Simulation summary

- Li₂MgGe (No. 216): HSE06 calculated smallest direct gap 1.950 eV
- ZrNi₂Si₃ (No. 139): r²SCAN formation energy -0.72 eV/atom
- MnCo2Pd (P3m1): r²SCAN density of states within about 0.2 eV of the Fermi level 0.666 states/eV per atom, mean Fermi velocity 3.555 10⁵ m/s, spin polarisation near the Fermi level -56.18 %, largest spin moment on one atom 3.815 μB, orbital moment of the most magnetic element 0.005 μB
- antiperovskite Ba3SnO (Pm-3m), +3% uniaxial strain along [001]: WC lowest optical phonon at the zone centre (negative if imaginary) 39.96 cm⁻¹
- ordered Cs₀.₇₅K₀.₂₅O₂ (No. 5), at the lattice parameters of Cs₃RbO₈: PBEsol density of states within about 0.4 eV of the Fermi level 1.296 states/eV per atom
- Au₂GaPb₂ (No. 36): PBEsol volume 24.9 Å³/atom
- Na₂AgTlF₆ (No. 146), at 5 gigapascals: PBEsol (remark: doubtful) hole mass (harmonic mean over directions) 9.016 m_e
- MnFe₃B₄ (No. 8): HSE06 net magnetic moment 1.22 μB/atom
- Au2CdGeTe4 (Fmm2): r²SCAN density of states within about 0.4 eV of the Fermi level 0.153 states/eV per atom
- KHSe (No. 9): PBEsol mean electron effective mass 0.45 m_e
- C₅₀H₆₀N₄S₂ (No. 2), at 2 gigapascals: r²SCAN+D3(BJ) (remark: doubtful: two programs disagree under rVV10) change in volume -11.22 %
- ScGeTe4 (Cmc21): r²SCAN+rVV10 longest distance from Sc to its first shell of neighbours 3.104 Å
- MgLaFe (No. 12), at 2 gigapascals: AM05 density of states within about 0.2 eV of the Fermi level 0.935 states/eV per atom
- W₃TaSi₈ (No. 65): MACE-MPA-0 (machine-learned potential) formation energy -0.37 eV/atom
- CuNiS₂ (No. 194): MACE-MPA-0 (machine-learned potential) elastic constant C44 16.79 GPa, Poisson's ratio (Hill average) 0.331, longitudinal speed of sound in a polycrystal 4.936 km/s, transverse speed of sound in a polycrystal 2.480 km/s, elastic Debye temperature 323.7 K
- rock salt cadmium(II) oxide, (001) biaxial strain, ε = -0.8%: PBEsol density of states within about 0.2 eV of the Fermi level 0.190 states/eV per atom, mean Fermi velocity 2.321 10⁵ m/s, energy relative to the unstrained cell 1.189 meV/atom, mean in-plane stress, positive in tension -1.762 GPa